First-principles data

GGA-PBEsol gives zirconium niobium nitride (ZrNbN2) (P6_3mc) a B0 of 289 GPa.
PET-OMat-S (machine-learned potential) gives magnesium zinc selenide (Mg3ZnSe4) (P-43m) a B0 of 47 GPa.
GGA-PBEsol gives MgCd5Y3Ag3 intermetallic (Imm2) a B0 of 74 GPa.
r²SCAN gives LiNbO3-type ZnSnO3 (R3c) a B0 of 195 GPa.
PET-MAD-S 1.6 (machine-learned potential) predicts that Y4As3Sb (Cmmm) has a B0 of 69 GPa.
r²SCAN predicts that niobium carbide (Nb3C2) (P4/mbm) has a B0 of 267 GPa.
GGA-PBEsol gives Pt2AgZn2 intermetallic (P4/mbm) a B0 of 167 GPa.
PET-OMat-S (machine-learned potential) predicts that Ba8CuGa2 intermetallic (C2/m) has a B0 of 13 GPa.
PET-OMAD-S (machine-learned potential) gives Pt5Cu2Ga intermetallic (Pbam) a B0 of 217 GPa.
HISS predicts that WPd2Ag intermetallic (P4/mmm) has a B0 of 179 GPa.
GGA-PBEsol gives YAuGe (Cmc21) a B0 of 104 GPa.
GGA-PBEsol gives La2Co3RhPt6 intermetallic (C2/m) (remark: not the ground state) a B0 of 173 GPa.
GGA-PBEsol predicts that Hf2CN4 (P-3m1) has a B0 of 177 GPa.
r²SCAN predicts that tin silicide (SnSi3) (Cm) has a B0 of 66 GPa.
PET-OMat-S (machine-learned potential) gives gallium aluminum phosphide (Ga4Al3P7) (I-4m2) a B0 of 78 GPa.
EAM (force field) predicts that Ag6Al intermetallic (I4/mmm) has a B0 of 100 GPa.
MACE-MPA-0 (machine-learned potential) predicts that cadmium gallium hafnium oxide (CdGa2HfO6) (P-3m1) has a B0 of 160 GPa.
GGA-PBEsol gives lanthanum copper oxide (LaCuO3) (P2_1/c) a B0 of 71 GPa.
PET-OMat-S (machine-learned potential) predicts that Ba5SnS6 (C2/m) has a B0 of 41 GPa.
GGA-PBEsol predicts that Al6SbPAs4 (Cm) has a B0 of 70 GPa.
PET-OMAD-S (machine-learned potential) predicts that Pt5Ag6 (C2/m) has a B0 of 168 GPa.
PET-MAD-S 1.6 (machine-learned potential) predicts that Mg5Zn4 intermetallic (I4/mmm) has a B0 of 51 GPa.
HSE predicts that BaLaAsSe (R3m) has a B0 of 51 GPa.
MACE-MPA-0 (machine-learned potential) predicts that ZrPt4Hg3Au (Fmm2) (remark: doubtful: it relaxed to a cell whose proportions differ from the given one's by over 8%) has a B0 of 146 GPa.